Simulation summary

harmonic transition-state theory on rev-vdW-DF2 run on elementary step CH3CH(CH3)NCCHN* → CH3C(CH3)NCCHN* + H* at the Co/Si-terminated (100) surface of CoSi (remark: this method missed its lab check on barriers) finished: log10 k_fwd (s⁻¹) at 200 °C = 3.2, log10 k_fwd (s⁻¹) at 300 °C = 4.9, log10 k_fwd (s⁻¹) at 400 °C = 6.0, log10 of the reverse rate constant in s⁻¹ at 300 °C, per site at unit coverages = 8.7
rev-vdW-DF2 run on bare (111)-oriented copper surface, ordered monolayer of the thiol C7H8S (R-SH → RS* + ½ H2, R = benzyl), surface density 5.21 molecules per nm², 2 in each cell (remark: this kind of calculation missed its lab check; without the metal adatoms that real thiolates bind) finished: height of the monolayer's topmost atom above that of the uncoated surface, excluding hydrogen atoms = 7.1 Å
transition-state theory on rev-vdW-DF2//r2SCAN+rVV10 run on Ru (0001), bare, Hf(NO3)4 adsorbed on a full inhibitor layer of butanethiol (bound by BuSH → C4H9S* + ½ H2; 5.7 per nm²), 1.57 nm² surface unit cell, gas-phase pressure of 10 Pa (remark: not checked against measurements; the adsorbed precursor is ionized, so this holds only at about one per cell; with estimated vibrations) finished: log10 θ_eq of the intact molecule at 250 °C, neglecting reactions = -7.1
HSE06 hybrid DFT run on tetragonal (P42/nmc) Hf0.5Zr0.5O2:Co with Co at a cation-site fraction of 6.25% and compensating V_O at an O-site fraction of 3.12%, zero stress, one Hf15Zr15Co2O62 special quasirandom structure (SQS) (remark: not checked against measurements; the tetragonal cell is distorted, and is tetragonal only on average) finished: computed E_g (counting any defect levels) = 4.81 eV
r2SCAN meta-GGA run on AlN (P63mc), ordered alloy with Si on 1 of 8 Al sites, wurtzite structure, neutral Al7SiN8 cell of symmetry P3m1, in shear on (10-10) along [-12-10], other stresses relaxed finished: τ_true(γ = 21%) = 18.3 GPa, τ_true(γ = 24.5%) = 19.0 GPa, τ_true(γ = 28%) = 18.4 GPa
transition-state theory on optB88-vdW//r2SCAN+rVV10 run on NH2/NH-terminated amorphous Si3N4 (4.3 NH2/nm², 4.3 NH/nm²), bis(cyclopentadienyl)cobalt adsorbed, slab cell with a surface area of 1.16 nm² (remark: not checked against measurements; one patch of a glass that a learned potential made; the slab has a lower form) finished: k_B T² d ln k_des/dT for molecular desorption at 250 °C = 0.71 eV, log10 of the rate constant for non-dissociative desorption in s⁻¹ at 150 °C = 8.3, log10 of the rate constant for non-dissociative desorption in s⁻¹ at 250 °C = 10.0, log10 of the rate constant for non-dissociative desorption in s⁻¹ at 350 °C = 11.1, log10 of the rate constant for non-dissociative desorption in s⁻¹ at 450 °C = 11.8
ωB97M-V//ωB97X-D3(BJ) run on dissociative electron attachment to gas-phase MoO2Cl2(AsH3) yielding MoOCl2(AsH3)⁻ + O (remark: not checked against measurements) finished: thermochemical threshold E_th(0 K) = 3.38 eV
r2SCAN + one-dimensional multiphonon theory with HSE06 coupling run on 4H-SiC (P63mc), Ti on Si's site next to a vacancy of C, on the hexagonal site of C and the quasi-cubic site of Si, net spin 1 μB at charge -1 and 0 μB at charge -2 (remark: depends on where the coupling is taken; such values missed their lab check badly, and real capture can be far faster) finished: direct multiphonon electron capture cross-section at room temperature, charge state -1 = 2.3e-18 cm²
HSE06 hybrid DFT run on atomistic model 3 of SiO2 on the basal planes of 4H-SiC, O atom (bonded to 2 Si at 1.59 to 1.60 Å with an angle of 162°; 3.4 Å from the defect's centre; 1.9 Å into the amorphous SiO2 from the interface at the C face (000-1) of 4H-SiC) at a C dangling bond (backed by three Si) with added F (charge 0; at the interface at the C face (000-1) of 4H-SiC) in a stack (remark: one small model of the interface) finished: ground-state intrinsic atomic orbital (IAO) charge on the oxygen atom = -0.92 e
ωB97X-D3(BJ) run on intermediate of the gas-phase reaction Al(CH3CH(CH3)O)(CH3)2 + Si(OCH3)(OSiH3)3 → Al(CH3O)(CH3)2 + Si(OSiH3)3(OCH(CH3)2), singlet, with both the old and the new bonds; second reactant: a molecular model of a methoxy group; surface modeled: silica finished: entropy change from the isolated reactants at 298 K and 1 bar = -274.2 J/(mol K), Hirshfeld charge of the first reactant fragment = 0.13 e
r2SCAN on HSE06 geometries run on diamond cubic Si, substitutional tungsten dopant (W_Si), charge 0, spin 1, about Td symmetry, nucleus: Si with 4 Si at 2.36 Å, 3.88 Å from the atom with the most spin, mean of 12 alike (remark: the isotropic part lacks core polarization) finished: ²⁹Si isotropic hyperfine coupling constant = -19.5 MHz, axial spin-dipolar term b of the ²⁹Si A-tensor (A∥ = a_iso + 2b) = -1.27 MHz
r2SCAN meta-GGA run on polar orthorhombic (Pca21) ZrO2 with In on 3.12% of the cation sites and Ta on 3.12% of the cation sites, fully relaxed, one Zr30InTaO64 SQS, uniform switching through the tetragonal P4_2/nmc structure (remark: not checked against measurements) finished: energy barrier for polarization reversal = 40.6 meV per formula unit, energy of the polarization-reversed state with respect to the starting state, for a fixed dopant arrangement = -0.8 meV per formula unit, P_s along c (ΔP/2) = 51.3 μC cm⁻²